| Formula | System | Method | Remark | Bader charge of the attacked S [e] | Bader charge of the leaving S [e] | Bader charge of the molecule's O [e] | Bader charge of the transferred H [e] |
|---|---|---|---|---|---|---|---|
| vitreous GeS2 | reaction S-S + H2O → S-OH + H-S of one molecule with one S-S bond, at one 2.06 Å bond picked for a low transition state, with the attacked S bonded to 1 S and 1 Ge, and the leaving S to 1 S and 1 Ge at an angle of 106° to the bond, with the molecule beside it, before it reacts | r²SCAN+rVV10 | a learned potential made the glass | -0.32 | -0.32 | -1.26 | 0.61 |